{"compound": "Ga vacancy with 3 added H near the amorphous SiO2/amorphous InGaZnO4 interface", "system": "2.6 Å into the amorphous InGaZnO4 from interface 1", "method": "HISS", "remark": "one site in one model; a metastable level in HSE06; the passivant doesn't stay bonded at the defect; includes a wider rearrangement of the stack; an unsure charge correction; the same calculation in HSE06 missed its lab check", "transition level above valence band of amorphous InGaZnO4 (+5/+4) [eV]": 1.54, "transition level above valence band of amorphous InGaZnO4 (+4/+2) [eV]": 1.03}
{"compound": "N substituting for O near the a-Al2O3/a-InGaZnO4 interface", "system": "6.6 Å into the amorphous InGaZnO4 from interface 2", "method": "HISS", "remark": "one site in one model; a metastable level in HSE06; the glass itself may hold the carrier; includes a wider rearrangement of the stack; an unsure charge correction; its depth differs with its charge; the same calculation in HSE06 missed its lab check", "transition level above valence band of amorphous InGaZnO4 (+3/+2) [eV]": 2.94}
{"compound": "interstitial O near the interface of amorphous HfO2 on amorphous InGaZnO4", "system": "0.7 Å into the amorphous InGaZnO4 from interface 1, bonded to 1 In + 1 O at charge +1, bonded to 1 Ga + 1 In + 1 Zn at charge -2", "method": "HISS", "remark": "one site in one model; a metastable level in HSE06; the glass itself may hold the carrier; the defect moves or rebonds away from this site; its depth differs with its charge; the same calculation in HSE06 missed its lab check", "transition level above valence band of amorphous InGaZnO4 (0/-1) [eV]": 3.35}